{"compound": "Ru2RhAl3", "space_group": "Cmmm", "method": "OFR2", "energy of formation [eV per atom]": -0.81}
{"compound": "AlB4N5", "space_group": "I-4m2", "system": "uniaxially strained by +2% along [110], zero transverse strain", "method": "r2SCAN", "energy relative to the unstrained cell [meV/atom]": 4.894, "uniaxial stress, positive in tension [GPa]": 12.32}
{"compound": "Ti2AgCuAl2", "space_group": "P-6m2", "method": "PBEsol", "volume [Å³ per atom]": 15.3}
{"compound": "Hg3STeSe", "space_group": "P21", "method": "PBEsol", "energy of formation [eV per atom]": -0.17}